- the aqueous cleavage of the Si-Si bond of SiF3-SiH3 (a cluster model of silicon) by water (helped by H3PO4), 3 further explicit waters, etchant at 1 mol/L, associative path: LC-ωPBE-D3(BJ)/SMD//B3LYP-D4 (remark: this method missed its lab check) Gibbs free energy of activation ΔG‡ at 25 °C for the greatest climb from the reactants or any previously reached minimum 130.4 kJ/mol, log10 of the per-bond transition state theory rate in s⁻¹ at 25 °C in 1 M etchant -10.1
- the aqueous cleavage of the Si-O bond of SiF3-OTi(OH)3 (a cluster model of a silicate of Ti) by acid hydrolysis with H3O⁺, 3 further explicit waters, etchant at 1 mol/L, associative path: PBE0-D3(BJ)/SMD//B3LYP-D4 (remark: this method missed its lab check; the metal has fewer neighbors than in many solids, so may react far more easily than its film; the metal may hold too few waters; forms with a further bridge, which can be much lower, were left out) Gibbs free energy of activation ΔG‡ at 25 °C for the greatest climb from the reactants or any previously reached minimum 50.4 kJ/mol, log10 of the per-bond transition state theory rate in s⁻¹ at 25 °C in 1 M etchant 4.0
- Si-Si bond oxidation step with ClO⁻(aq) for SiH(OH)-Si on a (100)-like edge of a ten-atom cage cluster cut from bulk Si and terminated with H, 3 additional explicit water molecules, 1 M etchant, stepwise oxidation: r2SCAN-D4/SMD//B3LYP-D4 (remark: this method missed its lab check; only the oxidant's O transfer was searched, and its Cl transfer may be much faster) Gibbs free energy of activation ΔG‡ at 25 °C for the greatest climb from the reactants or any previously reached minimum 34.3 kJ/mol, log10 of the per-bond transition state theory rate in s⁻¹ at 25 °C in 1 M etchant 6.8
- cleavage of the Zn–O bond in the Zn(OH)(H<sub>2</sub>O)<sub>2</sub>–OZn(OH)(H<sub>2</sub>O)<sub>2</sub> cluster (a model of In, Ga, Zn or Sn oxide, e.g. IGZO or ITO) by aqueous HF<sub>2</sub>⁻, +3 explicit H₂O, c(etchant) = 1 mol/L, metal first coordinates the entering group, alternative to the most favorable path found: ωB97M-V/C-PCM//B3LYP-D4 (remark: this method missed its lab check; the metal has fewer neighbors than in many solids, so may react far more easily than its film; the metal may hold too few waters; ωB97M-V's barriers on metals are below measured ones; forms with a further bridge, which can be much lower, were left out) Gibbs free energy of activation ΔG‡ at 25 °C for the greatest climb from the reactants or any previously reached minimum 37.0 kJ/mol